Simulation summary

At the r²SCAN with HSE06 band edges level, N<sub>O</sub> in tetragonal O<sub>6</sub>Sc<sub>2</sub>Sr<sub>3</sub> (space group I4/mmm) (crystallographic site 4e at (0, 0, 0.3), synthesis conditions most favoring the defect) (remark: further charges may be stable) shows an E<sub>f</sub>(q = +2, E<sub>F</sub> = E<sub>VBM</sub>) of -0.13 eV, an E<sub>f</sub>(q = +1, E<sub>F</sub> = E<sub>VBM</sub>) of 1.03 eV, an E<sub>f</sub>(q = 0, E<sub>F</sub> = E<sub>VBM</sub>) of 2.14 eV and an E<sub>f</sub>(q = -1, E<sub>F</sub> = E<sub>VBM</sub>) of 3.74 eV.